Calculated properties

compound  symmetry  method  optical dielectric constant calculated with r2SCAN
Zn3CdSr2P4  Pm, monoclinic  DFT-r2SCAN  9.58
CaLiSb  Pnma, orthorhombic  DFT-r2SCAN  9.02
Li2ClF3  C2/m, monoclinic  DFT-r2SCAN  2.57
CsAuI4O12  C2, monoclinic  DFT-r2SCAN  3.80
NaSH (sodium hydrosulfide)  P6_3mc, hexagonal  DFT-r2SCAN  2.53
NaSbP2S6  P21  DFT-r2SCAN  5.45
Cd(OH)Cl  P63mc  DFT-r2SCAN  3.40
LuAlB2O6  R-3, rhombohedral  DFT-r2SCAN  3.19
BiTiSbO6  P-31c  DFT-r2SCAN  5.42
SnMgK2S4  P2/m, monoclinic  DFT-r2SCAN  4.84
galenobismutite (Bi2PbS4)  -  DFT-r2SCAN  12.23
TiPN3  Cc, monoclinic  DFT-r2SCAN  5.69
VTaAg2O6  R3, rhombohedral  DFT-r2SCAN  6.89
SnCaCs2O4  Pnma, orthorhombic  DFT-r2SCAN  3.09
ScBaRbBr6  P2_1, monoclinic  DFT-r2SCAN  3.34
CsB3O5 (cesium triborate)  P4_12_12, tetragonal  DFT-r2SCAN  2.23
double perovskite Ca2NaIO6  -  DFT-r2SCAN  3.17
CsBr3 (cesium tribromide)  R-3m, rhombohedral  DFT-r2SCAN  3.52
Ba2LuSbO6  Fm-3m  DFT-r2SCAN  4.01
TiMoO10P2  C2/c, monoclinic  DFT-r2SCAN  4.35
AgNa3S2  Ibam, orthorhombic  DFT-r2SCAN  3.83
Ca2Mg(BO3)2  C2/m  DFT-r2SCAN  3.04
PbHfO3 (lead hafnate)  Ima2, orthorhombic  DFT-r2SCAN  5.48
Mg2P2Se6  R-3, rhombohedral  DFT-r2SCAN  6.05